{"compound": "MoCo3Si5", "space_group": "I-4m2", "method": "r2SCAN", "length of lattice vector a [Å]": 3.800, "lattice parameter c [Å]": 16.33, "crystal density [g/cm3]": 5.818, "nearest-neighbor distance averaged over all atoms [Å]": 2.324}
{"compound": "Ni3Ag2Cu2", "space_group": "I4mm", "method": "PBEsol", "volume per atom [Å3/atom]": 12.4}
{"compound": "C7H8O2Te", "space_group": "P-1", "system": "at 1 GPa", "method": "r2SCAN+D3(BJ)", "remark": "without LO-TO splitting", "top zone-centre optical mode [cm⁻¹]": 3233}
{"compound": "TiNbRh6Pb4", "space_group": "Cmmm", "method": "r2SCAN", "formation energy per atom [eV/atom]": -0.19}
{"compound": "Ni3Fe", "space_group": "I4/mmm", "method": "PBEsol", "mean density of states in a window of roughly ±0.2 eV centred on E_F [states/eV per atom]": 0.998, "mean Fermi velocity ⟨v_F⟩ [10⁵ m/s]": 2.406, "spin polarization near the Fermi level [%]": -66.01, "G_Hill [GPa]": 107.8, "VRH-averaged elastic modulus E [GPa]": 278.9, "stiffness matrix element C11 [GPa]": 310.2}
{"compound": "B-Ta2O5", "space_group": "C2/c", "method": "HSE06", "theoretical band gap [eV]": 4.64, "measured": "Ta2O5 (phase not stated): band gap = 4.0 eV (n-type)"}
{"compound": "Cd3Sn2SeTe4", "space_group": "Imm2", "system": "on the lattice of Pb3Sn2SeTe4", "method": "HSE06", "theoretical band gap [eV]": 0.00}
{"compound": "Pb2BeSnTe4", "space_group": "P2/m", "method": "N12", "formation energy per atom [eV/atom]": -0.10}
{"compound": "NbMn8Fe3", "space_group": "P3m1", "method": "SevenNet-0 (machine-learned potential)", "G_Hill [GPa]": 37.29, "VRH-averaged elastic modulus E [GPa]": 100.7, "stiffness matrix element C11 [GPa]": 172.3, "stiffness matrix element C12 [GPa]": 81.07, "stiffness matrix element C13 [GPa]": 80.52, "stiffness matrix element C33 [GPa]": 175.9}
{"compound": "ZnIn2SnN4", "space_group": "Pm", "method": "LDA", "volume per atom [Å3/atom]": 14.2}
{"compound": "Ba6MoWO12", "space_group": "R-3", "method": "PET-MAD-S 1.6 (machine-learned potential)", "volume per atom [Å3/atom]": 18.4}
{"compound": "InP3N4", "space_group": "Cm", "method": "SevenNet-0 (machine-learned potential)", "remark": "doubtful: it relaxed to a cell whose proportions differ from the given one's by over 8%", "minimum optical phonon frequency ω_min at the Γ point (imaginary modes negative) [cm⁻¹]": 58.09}
{"compound": "Pd3FePt4", "space_group": "P4/mmm", "system": "on the lattice of Mn3FePt4", "method": "r2SCAN", "nearest-neighbor distance averaged over all atoms [Å]": 2.671, "average distance from the Pd site to its 12 nearest neighbors [Å]": 2.787}
{"compound": "Au2In2SnSb", "space_group": "R3m", "method": "MACE-MPA-0 (machine-learned potential)", "remark": "without LO-TO splitting", "top zone-centre optical mode [cm⁻¹]": 117}
{"compound": "Li5CuO2Te", "space_group": "P4/mmm", "method": "PBEsol", "bulk modulus B [GPa]": 48}
{"compound": "BaSrTiRuO6", "space_group": "F-43m", "system": "+4.5% uniaxial strain along [111]", "method": "r2SCAN+D3(BJ)", "volume per atom [Å3/atom]": 12.6}
{"compound": "CsRb2Ag3As2", "space_group": "R-3m", "system": "-4.5% biaxial strain in the (0001) plane", "method": "HSE06", "theoretical lowest direct band-gap energy E_dir [eV]": 1.763, "harmonic mean of the directional hole effective masses [m_e]": 0.590, "ΔE vs. the undeformed cell [meV/atom]": 15.05, "half-trace of the in-plane stress tensor (compression negative) [GPa]": -1.842}
{"compound": "Ni5GaP", "space_group": "P4/mmm", "system": "-1.6% biaxial strain in the (100) plane", "method": "HSE12", "mean density of states in a window of roughly ±0.2 eV centred on E_F [states/eV per atom]": 0.085, "ΔE vs. the undeformed cell [meV/atom]": 5.986, "half-trace of the in-plane stress tensor (compression negative) [GPa]": -5.397}
{"compound": "W2Pb2S5Se3", "space_group": "P3m1", "method": "rev-vdW-DF2", "volume per atom [Å3/atom]": 21.9}
{"compound": "NaAl2S3I", "space_group": "Cm", "system": "on the lattice of AgAl2S3I", "method": "HSE06", "nearest-neighbor distance averaged over all atoms [Å]": 2.327, "average distance from the Na site to its 4 nearest neighbors [Å]": 2.710}
{"compound": "V3Cr3Sb2", "space_group": "R32", "system": "at 20 GPa", "method": "MS-PBEl", "volume per atom [Å3/atom]": 12.9}
{"compound": "Sr4SbPBr2", "space_group": "P21/m", "method": "PET-OMat-S (machine-learned potential)", "bulk modulus B [GPa]": 22}
{"compound": "Si4H11NO2Te", "space_group": "Pmn21", "method": "TPSS", "theoretical lowest direct band-gap energy E_dir [eV]": 3.073}
{"compound": "SnMoSSe3", "space_group": "Pm", "method": "rVV10", "remark": "doubtful: the average over energy may be far from the value at the Fermi level itself, and can even change the other way", "mean density of states in a window of roughly ±0.2 eV centred on E_F [states/eV per atom]": 0.340}
{"compound": "Hf2ZrCo", "space_group": "Cmc21", "system": "-0.8% uniaxial strain along [100]", "method": "r2SCAN", "theoretical band gap [eV]": 0.00}
{"compound": "NpAsS", "space_group": "P4/nmm", "system": "+1% biaxial strain in the (001) plane", "method": "HSE06", "theoretical band gap [eV]": 0.00}
{"compound": "TiVN2", "space_group": "C2/m", "system": "+0.75% uniaxial strain along [001]", "method": "r2SCAN", "mean density of states in a window of roughly ±0.2 eV centred on E_F [states/eV per atom]": 0.325, "ΔE vs. the undeformed cell [meV/atom]": 0.595, "applied uniaxial stress (σ > 0 for tension) [GPa]": 3.078}
{"compound": "SrIrRhO6", "space_group": "P-31m", "method": "PBEsol+DMFT", "largest screened d-shell local moment in the paramagnetic phase [μ_B]": 0.256, "largest instantaneous d-shell moment m_inst [μ_B]": 1.369, "quasiparticle mass enhancement factor m*/m_b": 1.118}
{"compound": "Sc2Se2Te", "space_group": "Immm", "system": "+1% biaxial strain in the (001) plane", "method": "SCAN+rVV10", "harmonic mean of the directional hole effective masses [m_e]": 0.259, "ΔE vs. the undeformed cell [meV/atom]": 1.607, "half-trace of the in-plane stress tensor (compression negative) [GPa]": 1.185}
{"compound": "Ru3CoNiCu5", "space_group": "P4mm", "system": "at 8 GPa", "method": "HSE06", "mean density of states in a window of roughly ±0.2 eV centred on E_F [states/eV per atom]": 0.429, "spin polarization near the Fermi level [%]": -16.26, "maximum site-projected spin moment [μ_B]": 2.111}
{"compound": "MgSnSSe", "space_group": "P63mc", "system": "on the lattice of CdSnSSe", "method": "HSE06", "theoretical lowest direct band-gap energy E_dir [eV]": 2.304, "median optical transition energy [eV]": 5.075}
{"compound": "WCr2PtN", "space_group": "P4/mmm", "method": "PBEsol", "bulk modulus B [GPa]": 272}